Calculated properties

At the r²SCAN level, Sr4NiIn (P-1) shows a bulk modulus of 21 GPa.
At the r²SCAN level, Cl2 Cs2 F2 O2 W1 (Imm2) shows a bulk modulus of 15 GPa.
According to r²SCAN, Ag2 O12 Te2 Th1 Zn3 (I41/acd) has a bulk modulus of 120 GPa.
At the r2SCAN+rVV10 level, Cs10Hf5O2F30 (C2/m) shows a bulk modulus of 28 GPa.
At the r²SCAN level, Sr4La5C18 (C2/m) shows a bulk modulus of 77 GPa.
According to r²SCAN, BeAs2 (C2/c) has a bulk modulus of 77 GPa.
At the r²SCAN level, Pd3S4 (Fd-3m) shows a bulk modulus of 114 GPa.
At the r²SCAN level, As2 Cs4 Ga1 K3 (C2/m) shows a bulk modulus of 5 GPa.
According to r²SCAN, Na3 O4 P1 (Pmn21) has a bulk modulus of 56 GPa.
At the r²SCAN level, Sr2Pb (C2/m) shows a bulk modulus of 22 GPa.
At the r2SCAN+rVV10 level, Mg2 N2 Ta1 (P-3m1) shows a bulk modulus of 145 GPa.
At the r²SCAN level, AgCoPtO4 (Imma) shows a bulk modulus of 178 GPa.
At the r²SCAN level, Ca2 O4 Pt1 (P-62m) shows a bulk modulus of 141 GPa.
At the r²SCAN level, Al6 Mg5 O14 (P-1) shows a bulk modulus of 186 GPa.
According to r2SCAN+U, Fe1 O4 Sr1 (I41/a) has a bulk modulus of 77 GPa.
At the r²SCAN level, La2ThGeNb2O12 (C2/c) shows a bulk modulus of 140 GPa.